First-principles data

[DFT (r2SCAN)] low-density non-crystalline InGaZnO4 (mass density 4.75 g/cm³), O atom (bonded to 1 In and 2 Ga at 1.83 to 2.12 Å), undefected host, quenched structure no. 2 (remark: such values missed their lab check; a learned potential made the glass): C_Q (e²qQ/h) of ¹⁷O = 4.93 MHz, electric field gradient asymmetry parameter = 0.78